First-principles data

| crystal | space group | functional | ΔH_f [eV atom⁻¹] |
|---|---|---|---|
| ZnMg11La | C2/m | DFT-r2SCAN | -0.1 |